First-principles data

| Crystal | Space group | Case | Theory | Remark | Formation energy [eV] |
|---|---|---|---|---|---|
| Ti4Co7Ge3Si3 | R3m | neutral Ge-on-Co antisite (6-fold site), 34-atom cell, from the pure elements | MS0 | doubtful: it includes the strain energy of another functional's geometry | 4.48 |
| NiZnAs | No. 216 | neutral As on the Ni site (As_Ni), 24-atom cell, from the pure elements | r²SCAN | - | 1.96 |
| TaVN | No. 156 | neutral native N interstitial (N_i), 27-atom cell, from the pure elements | OFR2 | doubtful: it includes the strain energy of another functional's geometry | -1.16 |
| ordered Sc0.4In0.2Al0.4N | No. 44 | neutral Sc on the Al site (Sc_Al) (site 1 of 2), 50-atom cell, from the pure elements | MACE-MPA-0 (machine-learned potential) | - | -1.45 |
| SnGe9Si2 | Cm | neutral Ge vacancy (site 5 of 9), 36-atom cell, from the pure elements | SevenNet-0 (machine-learned potential) | - | 1.20 |
| MgScNiCu | No. 216 | neutral Mg on the Cu site (Mg_Cu), 32-atom cell, from the pure elements | HSE06 | doubtful: it includes the strain energy of another functional's geometry | 0.90 |
| InGa5As3Sb3 | No. 25 | neutral Ga monovacancy (V_Ga) (site 5 of 5), 24-atom cell, from the pure elements | PBEsol | - | 3.03 |
| KBa3Nb4O12 | P4/mmm | neutral Ba vacancy (site 3 of 3), 40-atom cell, from the pure elements | r²SCAN | doubtful | 3.65 |
| Y3Co2Al9 | No. 12 | neutral Al on the Y site (Al_Y) (12-fold site), 28-atom cell, from the pure elements | LDA | doubtful: it includes the strain energy of another functional's geometry | 2.83 |
| Mg4RhPd2Au | No. 166 | neutral Mg on the Rh site (Mg_Rh), 32-atom cell, from the pure elements | r²SCAN+SOC | doubtful: it includes the strain energy of another functional's geometry | 1.07 |
| Mg2AuZn3 | Fmmm | neutral Mg vacancy (next to 4 Au, 2 Mg and 8 Zn), 36-atom cell, from the pure elements | PBEsol | doubtful | 1.50 |
| CaYIr4 | No. 216 | neutral H interstitial (H_i), 24-atom cell, from the pure elements | r²SCAN+SOC | doubtful: it includes the strain energy of another functional's geometry | 0.26 |
| La5Ru3Ga2 | I213 | neutral Ru-on-La antisite (4-fold site), 40-atom cell, from the pure elements | PBEsol | doubtful | 2.20 |
| V2Ni13 | No. 2 | neutral vanadium monovacancy (v_V), 30-atom cell, Ni-rich | r²SCAN | doubtful | 1.69 |
| Mg3Ga2SnO8 | No. 8 | neutral O monovacancy (V_O) (site 2 of 8), 28-atom cell, from the pure elements | r²SCAN+D3(BJ)-ATM | - | 5.13 |
| Hf2SnSe6 | - | neutral Se on the Sn site (Se_Sn) in a sheet, 36-atom cell, from the pure elements | PET-OMAD-S+D3(BJ) (machine-learned potential) | - | 1.41 |
| B4PAs2Sb | No. 25 | neutral P monovacancy (V_P), 32-atom cell, from the pure elements | HSE06 | doubtful: it includes the strain energy of another functional's geometry | 6.24 |
| ordered W0.75Mo0.25Se0.5Te1.5 | No. 156 | neutral native W interstitial (W_i), 36-atom cell, from the pure elements | HSE06 | doubtful: it includes the strain energy of another functional's geometry | 3.76 |
| NiCdF6 | No. 148 | neutral native Ni interstitial (Ni_i), 32-atom cell, from the pure elements | PBEsol | - | -1.80 |
| La2ScFeO6 | P-1 | neutral Li interstitial, 30-atom cell, from the pure elements | HSE06 | not the ground state; doubtful: it includes the strain energy of another functional's geometry | 1.53 |
| NpOS | No. 129 | neutral Np monovacancy (V_Np), 24-atom cell, from the pure elements | r²SCAN | - | 8.44 |
| Pd14ZnAs | Amm2 | neutral Pd vacancy (site 5 of 7), 32-atom cell, from the pure elements | MACE-MPA-0 (machine-learned potential) | - | 1.23 |
| Cs2TaBr6 | Fm-3m | neutral Ta interstitial, 36-atom cell, from the pure elements | r²SCAN+SOC | - | 2.85 |
| Hf2ZrNbN4 | No. 123 | neutral Nb monovacancy (V_Nb), 32-atom cell, from the pure elements | PBEsol | doubtful | 1.05 |